Computed values

| Formula | Symmetry | System | Theory | Remark | Result |
|---|---|---|---|---|---|
| CN2Nb3V | Immm, no. 71 | - | HSE06 hybrid DFT | - | density of states within about 0.2 eV of the Fermi energy 0.402 states/eV per atom |
| Y2RuFeZn | Imm2 | - | DFT (PBEsol) | - | density of states within about 0.2 eV of the Fermi energy 0.783 states/eV per atom; spin polarisation in the vicinity of the Fermi level -19.36 %; Hill-averaged shear modulus G_H 38.91 GPa; polycrystalline Young's modulus (Hill) 103.2 GPa; highest spin magnetic moment among all atomic sites 1.653 Bohr magnetons; Hill-averaged Poisson ratio 0.326 |
| Cr2W | Fd-3m, no. 227 | - | DFT-LDA | - | density of states within about 0.2 eV of the Fermi energy 1.543 states/eV per atom |
| ordered In0.5Al0.5P0.5Sb0.5 | R3m, no. 160 | -1.2% (0001) biaxial strain | SCAN | - | density of states within about 0.2 eV of the Fermi energy 0.057 states/eV per atom |
| AuCoP | P4/nmm | on the lattice of RhCoP | PBEsol+SOC | - | density of states within about 0.2 eV of the Fermi energy 0.741 states/eV per atom |
| AsCdSbSn | R3m, no. 160 | uniaxial strain ∥ [0001]: +4.5%, transverse dimensions constant | PBEsol+D3(BJ) | - | density of states within about 0.2 eV of the Fermi energy 0.102 states/eV per atom; strain energy 13.71 meV/atom; uniaxial stress (tension positive) 3.259 GPa |
| PdNi2Ge4 | R-3m | +4.5% biaxial strain in the (0001) plane | GAM | - | density of states within about 0.2 eV of the Fermi energy 0.412 states/eV per atom; strain energy 35.08 meV/atom; average in-plane normal stress (+ tensile, − compressive) 7.079 GPa |
| Si3Sr2Zn | Cm, no. 8 | same cell size and shape as Sr2ZnAl3 | mBEEF | doubtful: a control may not isolate what it is meant to, or may not be quite as described | density of states within about 0.2 eV of the Fermi energy 0.393 states/eV per atom |